Simulation summary

4H-silicon carbide in P63mc, hexagonal, V_C–S_C, 4H, charge state +1, S = 1/2, hexagonal and quasi-cubic C sites, approximately Cs symmetry by PBEsol on HSE06 geometries -> net spin magnetization summed over all C sites 0.37 electrons, net spin magnetization summed over all S sites 0.00 electrons, net spin magnetization summed over all Si sites 0.62 electrons